Calculated properties

formula & space group & system & method & remark & result \\
\hline
the gas-phase protolysis SiHI(CH3)2 + HI → SiHI2CH3 + CH4 & - & - & PW6B95-D3(BJ)//ωB97X-D3(BJ) & the same calculation in ωB97M-V missed its lab check on activation energies & 298 K activation enthalpy for the singlet channel measured from the separated-reactant asymptote 144.5 kJ/mol \\
In/La co-doped rocksalt AlN with 4.17% In and 4.17% La on the cation sites & - & 0 GPa, Al$_{44}$In$_{2}$La$_{2}$N$_{48}$ quasirandom supercell, single configuration & r²SCAN+rVV10 & this method missed its lab check & energy relative to the wurtzite phase 441.1 meV per formula unit \\
gas-phase oxidative addition NbHCp2 + HCl → NbH2Cp2Cl & - & - & ωB97X-D3(BJ) & the path may end in a higher isomer of the product & entropy of reaction at 298 K and 1 bar -164.8 J/(mol K); ΔZPE_rxn 15.6 kJ/mol \\
O$_{6}$Pb$_{2}$TiZr & R3m, no. 160 & silver dopant on a lead site, Wyckoff 3a site, 9-fold coordinated by O, mean neighbour distance 2.77 Å & DFT (r2SCAN) & the spin is unsure & N$_{unpaired}$ (q = +1) 0.0; N$_{unpaired}$ (q = 0) 1; N$_{unpaired}$ (q = -1) 0.0 \\
an extra C atom in amorphous Ta50C25N25 & - & in one cell, at the highest saddle of the easiest endless path, with nearby atoms C 1.33, Ta 1.96, Ta 2.23, Ta 2.34 Å away, without zero-point energy & RPBE on rescaled r²SCAN geometries & not checked against measurements; exchange with the host's own atoms wasn't searched, and may be easier; for H in metallic glasses such barriers are mostly above the measured ones; a learned potential made the glass & permeation activation energy per atom relative to diamond 2.54 eV; activation energy for diffusion 2.91 eV \\
In-Ga-Zn oxide (amorphous, 5:1:3 metal atomic ratio) & - & Zn atom (bonded to 4 O; 3.93 Å from the defect) at an O vacancy with one H 2.4 Å away (charge -1; as H on metal; the missing O was bonded to 2 In, 1 Ga and 1 Zn; the metals nearest to the vacant site are In at 1.5 Å, In at 1.8 Å, Zn at 2.6 Å, Ga at 2.9 Å and Zn at 3.7 Å) & DFT (r2SCAN) & not checked against measurements; a learned potential made the glass; it may ionize in a larger cell; metals trap two of the electrons, and in HSE06 such forms are almost never as stable as charge +1; without the cell's charged background, about 0.2 eV higher per unit of positive charge; with the core hole its sign may differ & ΔE$_{B}$(Zn 1s, initial state) with respect to the pristine-film Zn average -0.19 eV; ΔE$_{B}$(Zn 1s, initial state) with respect to the same site in the defect-free cell 0.07 eV \\
aqueous-phase oxidation by the ClO⁻ anion of the Si-Si bond in SiH$_{2}$-Si on a silicon (100) surface modeled by an edge of a ten-atom silicon cage with H termination & - & explicit solvation by 3 extra waters, 1 molar etchant, oxidation in more than one elementary step & r²SCAN-D4/SMD//B3LYP-D4 & this method missed its lab check; only the oxidant's O transfer was searched, and its Cl transfer may be much faster & Gibbs free energy barrier at 25 °C (largest rise from the reactants or any preceding minimum) 43.0 kJ/mol; lg(k/s⁻¹) per bond from Eyring theory at 25 °C and c(etchant) = 1 mol/L 5.3 \\
c-In$_{2}$O$_{3}$ & - & nitrogen–aluminum complex (N$_\text{O}$–Al$_\text{In}$), charge +2, C1 symmetry, further mode above the host's phonon bands: the only one, largest on an O with 4 In as neighbours & DFT (r2SCAN) & - & harm. freq. 647 cm⁻¹ \\
AlN & - & vacancy–carbon complex (V$_\text{Al}$–C$_\text{N}$), M$_{tot}$ = 0 μ_B at q = 0, M$_{tot}$ = 1 μ_B at q = -1, metastable state at q = 0 & DD-r²SCAN & one charge is never the lowest (negative U); the same atoms are lower as another defect; a lower electronic state was found; such values missed their lab check & vertical PL energy, conduction band electron captured by the defect at q = 0 5.37 eV; vertical optical ionization energy, electron to the conduction band, initial charge state -1 6.42 eV; E$_{em}$ for hole capture at q = -1 (vertical, if radiative) 0.23 eV; Franck-Condon photoionization energy for hole release from charge 0 1.27 eV \\
GaN & P6$_{3}$mc, no. 186 & Ga-site Mg at an a-type TED, Burgers vector 1/3⟨11-20⟩, line along [0001], glide plane (1-100), core structure: 8 ring, one defect per 10.4 Å of line & HSE06 on r²SCAN geometries & the same calculation in r2SCAN missed its lab check in Si; the clean core has a lower form, which was corrected for & binding energy to the dislocation in charge state -1 (positive = attractive) 1.11 eV; binding energy to the dislocation in charge state 0 (positive = attractive) 1.75 eV \\
SiO$_{2}$ on (001)-oriented Si & - & Si dangling bond (backed by three Si, a centre of the Pb family) near the interface, 0.9 Å into the Si from interface 1, total charge -1, reaction: Si-H + H in a bond of the channel → bare Si + H2 & hybrid DFT (HSE06) & one path at one site in one model; the bonds that change differ from those named; the reactants have a lower arrangement; this method missed its lab check & E$_{TS}$ − E$_{IS}$ 0.39 eV; E$_{FS}$ − E$_{IS}$ -0.15 eV \\
4H-SiC & P63mc & Ga on Si's site next to a vacancy of Si, on the hexagonal site of Si and the hexagonal site of Si, net spin 1 μB at charge 0 and 2 μB at charge -1, in a metastable form at charge -1 & DD-r²SCAN & the same atoms are lower as another defect; may be a broken-symmetry spin state; the spin is unsure; the pair isn't bound at some charges & ε(0/1-) − E$_{v}$ 0.76 eV; E$_{c}$ − ε(0/1-) 2.74 eV \\
the reaction Ru(acac)3* → Ru(CH3C(O)CHC(CH2)O)(acac)2* + H* on Ru(10-11) & - & acac: acetylacetonate & harmonic transition-state theory on RPBE//rev-vdW-DF2 & close to its periodic image, so may depend on the cell's size & decadic logarithm of the forward rate coefficient in s⁻¹ at 200 °C 12.0; decadic logarithm of the forward rate coefficient in s⁻¹ at 300 °C 12.1; decadic logarithm of the forward rate coefficient in s⁻¹ at 400 °C 12.2; log₁₀(k_−1/s⁻¹), reverse step, per site with θ = 1 for each reacting adsorbate, T = 300 °C 6.2; log10 of the reactive sticking coefficient at 300 °C -4.4 \\
luzonite Ga$_{0.75}$Al$_{0.25}$As & - & titanium interstitial, atomically ordered alloy & r²SCAN with HSE06 band edges & a lower state may be missing; less sure for a partly filled d or f shell & ε(2+/1+) − E$_{v}$ 0.50 eV; E$_{c}$ − ε(2+/1+) 1.18 eV \\
tetragonal (P42/nmc) phase of HfO$_{2}$ doped with In on 6.25% of cation sites, with 1.56% of the O sites vacant for charge compensation & - & on a (001) polar-phase template at 0% epitaxial strain, in its own energetically favored orientation, one Hf$_{30}$In$_{2}$O$_{63}$ quasirandom configuration & DFT (LDA) & the same calculation in r2SCAN+rVV10 missed its lab check; the tetragonal cell is distorted, and is tetragonal only on average & energy difference from the polar Pca2_1 film, E − E$_{film}$(Pca2_1) 45.7 meV per formula unit \\
gallium zinc oxide (amorphous, 2 Ga per 1 Zn) & - & O atom (bonded to 3 Ga; 3.00 Å from the defect) at an O vacancy (charge 0; the missing O was bonded to 2 Ga and 1 Zn; nearest metals Ga at 1.4 Å, Ga at 1.7 Å, Zn at 2.3 Å, Ga at 3.1 Å and Ga at 3.1 Å) & DFT (r2SCAN) & such values missed their lab check; a learned potential made the glass & ¹⁷O NMR quadrupolar coupling parameter C_Q 5.69 MHz; EFG asymmetry parameter η 0.17 \\
HfO2 & Pca21 & C on O's site next to F on O's site, charge +2, spin 1/2, on the O site with 3 Hf at a mean 2.10 Å and the O site with 3 Hf at a mean 2.10 Å, about C1 symmetry, nucleus: Hf with 6 O at 2.04 to 2.26 Å and 1 C at 2.47 Å, 2.47 Å from the atom with the most spin & DD-PBE0 on HSE06 geometries & the electron may be partly the host's own & N↑ − N↓ in the atom's Voronoi cell 0.068 electrons \\
the reaction Al(C2H5)F2* → Al(C2H5)F* + F* on Al-terminated D023-ZrAl3(110) & - & - & harmonic transition-state theory on RPBE//rev-vdW-DF2 & - & decadic logarithm of the forward rate coefficient in s⁻¹ at 200 °C 9.3; decadic logarithm of the forward rate coefficient in s⁻¹ at 300 °C 10.0; decadic logarithm of the forward rate coefficient in s⁻¹ at 400 °C 10.4; log₁₀(k_−1/s⁻¹), reverse step, per site with θ = 1 for each reacting adsorbate, T = 300 °C 11.2; log10 of the reactive sticking coefficient at 300 °C 0.0 \\
c-BN & - & nitrogen monovacancy, spin magnetic moments of 0 and 1 μB in charge states +3 and +2, respectively & hybrid DFT (HSE06) & such values missed their lab check & E(q = +3, R$_{eq}$ of q = +2) − E(q = +3, R$_{eq}$ of q = +3) 0.93 eV; Huang–Rhys factor for lattice relaxation after the charge-state change +2 → +3, evaluated in charge state +3 9.4; effective phonon energy ħΩ in charge state +3, along the +3/+2 configuration coordinate 92 meV; E(q = +2, R$_{eq}$ of q = +3) − E(q = +2, R$_{eq}$ of q = +2) 0.90 eV; Huang–Rhys factor for lattice relaxation after the charge-state change +3 → +2, evaluated in charge state +2 9.1; effective phonon energy ħΩ in charge state +2, along the +3/+2 configuration coordinate 91 meV \\
Hf(NH2)Cp2Cl2 adsorbed on Hf/N-terminated HfN(100) & - & - & rev-vdW-DF2 & an adsorbate's ring lies on the surface, and has nearly left its metal & shortest Hf(adsorbate)–Hf(surface) bond length 3.44 Å; smallest bond length between C of the adsorbate and Hf of the surface 2.31 Å; smallest bond length between Cl of the adsorbate and Hf of the surface 2.60 Å; smallest bond length between N of the adsorbate and Hf of the surface 2.27 Å; longest hafnium-carbon bond length in the adsorbate 2.60 Å; largest C-C bond length inside the adsorbate 1.55 Å \\
gaseous Ge(OH)3 & - & name: trihydroxogermanium & binary-encounter-Bethe (BEB) theory on G0W0 levels//ωB97X-D3(BJ) & not checked against measurements & total electron-impact ionization cross section at 70 eV 9.08 Å²; total electron-impact ionization cross section at 100 eV 9.13 Å²; total electron-impact ionization cross section at 200 eV 7.63 Å²; total electron-impact ionization cross section at 500 eV 4.66 Å²; total electron-impact ionization cross section at 1000 eV 2.87 Å² \\
OH-terminated α-cristobalite SiO$_{2}$(101) bearing 4.9 single Si–OH groups per square nanometer & - & Si atom (in C6H18BiClSbSi2; bonded to 3 C and Sb; one of 2 alike) of the adsorbed product of the step O-BiCl2* + Sb(SiMe3)3 → O-BiCl(Sb(SiMe3)2)* + SiMe3Cl (earlier: BiCl3 binds at O-H and loses Cl as HCl), adsorption density 0.61 nm⁻² & PBEsol ΔSCF on r²SCAN+rVV10 geometries & its lab check passed, but had no case like this; the product may have lower forms; less sure, as electrons probably drifted into a level that the hole pulls down & Si 2p3/2 core ionization energy (relative to the vacuum level of the surface with no adsorbate, calibrated using one experimental peak) 105.45 eV; ΔBE(Si 2p3/2) vs. the substrate peak -2.95 eV \\
Ge vacancy near the SiO$_{2}$/Si$_{0.75}$Ge$_{0.25}$(110) interface (Si$_{0.75}$Ge$_{0.25}$ strained to Si) & - & 2.9 angstroms inside the Si$_{0.75}$Ge$_{0.25}$ from interface 1, at a site with 1 Ge and 3 Si bonds & hybrid DFT (HSE06) & one site in one model; this method missed its lab check; includes rebonding & Franck–Condon (vertical) charge transition level, -1 → -2, above the Si$_{0.75}$Ge$_{0.25}$ valence band edge 1.09 eV; relaxation energy after the vertical transition from charge -1 to -2 0.32 eV; Franck–Condon (vertical) charge transition level, -2 → -1, above the Si$_{0.75}$Ge$_{0.25}$ valence band edge 0.59 eV; relaxation energy after the vertical transition from charge -2 to -1 0.18 eV; configuration coordinate displacement ΔQ for the -1/-2 transition 6.2 amu^½ Å \\
the aqueous oxidation of the Si-Ge bond of Si(GeH3)(OH)2-GeH3 (a cluster model of SiGe) by H2O2 & - & 2 further explicit waters, etchant at 1 mol/L, multistep oxidation & LC-ωPBE-D3(BJ)/SMD//B3LYP-D4 & this method missed its lab check & Gibbs energy change ΔG for forming the prereaction complex from the separated reactants at 25 °C 18.7 kJ/mol; Gibbs free energy of the first transition state (Si-O bond formation and 2 H transfers) relative to the separated reactants at 25 °C 105.7 kJ/mol; G$_{rel}$ of the intermediate (adduct, 25 °C, separated reactants as reference) 79.7 kJ/mol; Gibbs energy at 25 °C of the 2nd TS (forming bond Ge–O, breaking bonds Si–Ge and O–O, one hydrogen transfer) minus that of the separated reactants 103.7 kJ/mol; ΔG(separated reactants → product complex) at 25 °C -451.9 kJ/mol \\
hydroxylated α-Al$_{2}$O$_{3}$(0001) (15.3 bridging OH/nm²) & - & O atom (in C3NiO3; bonded to C; one of 3 alike) of the adsorbed product of the step Ni(CO)4 → Ni(CO)3* + CO, adsorption density 0.73 nm⁻² & r²SCAN ΔSCF on r²SCAN+rVV10 geometries & its lab check passed, but had no case like this; the product may have lower forms; less sure, as electrons probably drifted into a level that the hole pulls down & O 1s core ionization energy (relative to the vacuum level of the surface with no adsorbate, calibrated using one experimental peak) 538.14 eV; ΔBE(O 1s) vs. the substrate peak 3.90 eV; final-state relaxation term in BE(O 1s) − BE(substrate O 1s) 0.17 eV \\
oxidation by aqueous H$_{2}$O$_{2}$ plus HF of the Si-Si back bond of Si(OH)$_{2}$-Si on an edge of an H-capped Si10 cluster ((100) model) & - & 3 extra explicit H2O, preassociated etchant at 1 mol/L, multistep oxidation & LC-ωPBE-D3(BJ)/SMD//B3LYP-D4 & this method missed its lab check; the change with temperature is unreliable & log10(k$_{Eyring}$/s⁻¹) per bond at 80 °C with 1 mol/L pre-associated etchant -4.0 \\
an O vacancy with 2 N in place of 2 O beside it near the interface of amorphous HfO2 on amorphous In2O3 & - & 1.0 Å into the amorphous HfO2 from interface 1 & hybrid DFT (HSE06) & one site in one model; shallow levels aren't counted; involves a charge at which two N have bonded as N2 or its anion; the defect moves or rebonds away from this site; its depth differs with its charge & most stable charge state over the full E$_{F}$ range of the a-In$_{2}$O$_{3}$ bandgap 6 e \\
InP & F$\bar{4}$3m, no. 216 & periodically ordered alloy containing 1 Si_P per 8 P lattice sites, In$_{8}$P$_{7}$Si (F$\bar{4}$3m), uncharged cell, pure shear stress on (111) along [11$\bar{2}$], other stresses zero & DFT (r2SCAN) & - & change in volume when sheared to 21% strain -1.5 %; change in volume when sheared to 24.5% strain -2.0 %; change in volume when sheared to 28% strain -2.7 %; change in volume when sheared to 31.5% strain -3.4 %; change in volume when sheared to 35% strain -4.2 %; change in volume when sheared to 38.5% strain -5.1 % \\
otherwise hydrogen-covered InN(0001) surface & - & reaction H2(g) + C2H5* → H* + C2H6(g) (exchange with a surface group; the molecule's H atom bonds to the surface group's C atom, and the rest of the molecule stays on the surface) at a surface In atom, H-covered to 0.75 monolayer, next to an H-covered In, 1.30 nm² periodic surface cell & r²SCAN+rVV10 & not checked against measurements & activation barrier from the adsorbed state 0.98 eV; energy of the transition state above the separated reactants 0.80 eV; reverse barrier from the adsorbed products 1.40 eV \\
beta-Ga$_{2}$O$_{3}$ & C2/m, no. 12 & lithium–carbon complex (Li$_\text{i}$–C$_\text{O}$), charge +1, on the O site with 3 Ga at 1.84 to 1.94 Å, atom: C with 1 O at 1.60 Å and 3 Ga at 1.93 to 1.98 Å, part of the defect & HSE06 ΔSCF on r²SCAN geometries & such values missed their lab check & C 1s binding energy minus that of interstitial carbon in charge state +4 -8.30 eV \\
β-Si$_{3}$N$_{4}$(0001) surface terminated with 6.0 NH$_{2}$ and 6.0 NH per nm² & - & band of the rock of NH2 bonded to Si (mixed with the antisymmetric Si-N stretch of NH bonded to two Si; 4 modes per cell) at the reacting site before the step N-H* + HfCl4 → N-HfCl3* + HCl, 1.5 nm² surface cell & r²SCAN+rVV10 & such values missed their lab check in r2SCAN+rVV10; less sure, as it couples to atoms that were held & lowest harmonic frequency in the band 871 cm⁻¹; highest harmonic normal-mode frequency within the band 899 cm⁻¹ \\
bare nickel (111) substrate & - & band of the symmetric Ni-Cl stretch of Cl bonded to three Ni (mixed with the motion of the slab's own bonds; one mode per cell) at the reacting site after the step MoO2Cl2 → MoO2Cl* + Cl*, 0.8 nm² surface cell & r²SCAN+rVV10 & such values missed their lab check in r2SCAN+rVV10; the product may have lower forms & harm. freq. 306 cm⁻¹ \\